compound & system & method & remark & result \\
\hline
(111) face of bare platinum & ordered monolayer of the thiol C6H6S (R-SH → RS* + ½ H2, R = phenyl), surface density 5 molecules per nm², 2 in each cell & rev-vdW-DF2 & - & mean number of bonds to the surface 2.5 per molecule; mean bond length from the molecule's S to the surface's Pt 2.45 Å \\
bare Mo(110) & ordered monolayer of the phosphonic acid C2H7O3P (R-PO(OH)2 → RPO3H* + ½ H2, R = ethyl), 3.58 molecules per nm², 1 per cell & rev-vdW-DF2 & - & mean number of bonds to the surface 4 per molecule; mean bond length from the molecule's O to the surface's Mo 2.30 Å \\
(110) face of bare tungsten & ordered monolayer of the phosphonic acid C2H7O3P (R-PO(OH)2 → RPO3H* + ½ H2, R = ethyl), surface density 4.72 molecules per nm², 1 in each cell & rev-vdW-DF2 & - & mean number of bonds to the surface 3 per molecule; mean bond length from the molecule's O to the surface's W 2.27 Å \\
bare monoclinic HfO2(-111) & ordered monolayer of the carboxylic acid C13H10O2 (R-COOH → RCOO* + H*, R = biphenyl-4-yl, H* on a surface anion), 2.29 molecules per nm², 1 per cell & rev-vdW-DF2 & - & mean number of bonds to the surface 2 per molecule; mean bond length from the molecule's O to the surface's Hf 2.21 Å \\
clean (001) surface of monoclinic WO3 & ordered monolayer of the carboxylic acid C7H6O2 (R-COOH → RCOO* + H*, R = phenyl, H* on a surface anion), surface density 3.69 molecules per nm², 2 in each cell & rev-vdW-DF2 & protons moved, so the layer isn't quite the equation's product & mean number of bonds to the surface 1 per molecule; mean bond length from the molecule's O to the surface's W 2.27 Å \\